First-principles data

formula & symmetry & case & functional & result \\
\hline
HgAg$_2$GeS$_2$Te$_2$ & Aem2 & - & DFT (r2SCAN) & optical transition energy (median) 3.566 eV \\
AgAlGeS4 & P1 & - & mBJ & optical transition energy (median) 6.634 eV \\
HfCaN$_2$ & P4/nmm & - & MGGAC & optical transition energy (median) 6.686 eV \\
Al$_3$InAs$_3$P & Amm2 & +4.5% [100]/[001] shear strain & revTPSS & optical transition energy (median) 4.332 eV; elastic strain energy 6.974 meV/atom; shear component of the stress tensor 2.108 GPa \\
Pb$_2$ZrCaO$_6$ & F$\bar{4}$3m & - & DFT-PBEsol & optical transition energy (median) 5.874 eV \\
LuSeH & P-6m2 & - & DFT-PBEsol & optical transition energy (median) 5.042 eV \\
CaZrO$_3$ (calcium zirconate) & Amm2 & - & HSE06+BSE & optical transition energy (median) 7.659 eV \\
Ge2SeTe & Cm & - & LAK & optical transition energy (median) 3.018 eV \\